DFT results

compound; symmetry; system; theory; remark; result
titanium orthosilicate; Cmmm; (1 0 0) surface, 15.7-Å-thick slab; PBEsol; -; ionization potential 7.50 eV
Ni2GeSi; P21; (0 0 1) surface, 9.1-Å-thick slab; LDA; -; work function 4.80 eV
TaMnGe4; C2/m; -; PBEsol; -; "lattice constant a 8.850 Å; lattice constant b 3.317 Å; lattice constant c 6.482 Å; density 9.861 g/cm³; mean distance to the nearest neighbour 2.629 Å; β of the conventional cell 111.3 °"
face-centered cubic palladium; -; neutral C in an interstitial position (C(i)), 27-atom host supercell; LDA; doubtful; density of states within about 0.4 eV of the Fermi level 1.293 states/eV per atom
hafnium titanate; P2/c; (0 0 1) surface, 10.3-Å-thick slab; PBE; -; "mean distance to the nearest neighbour 1.947 Å; distance between the film's outermost nuclei 8.685 Å; shortest distance between two atoms 1.828 Å"
PdAuSn8; C222; (0 1 0) surface, 17.7-Å-thick slab; PBE; -; "mean distance to the nearest neighbour 2.816 Å; distance between the film's outermost nuclei 14.52 Å; shortest distance between two atoms 2.769 Å"
Al2SeS; R3m; 2D slab, 1-layer-thick film; LDA; -; formation energy -0.79 eV/atom
Li7ZnSi4; R3m; close pair; r²SCAN; -; density of states within about 0.4 eV of the Fermi level 0.186 states/eV per atom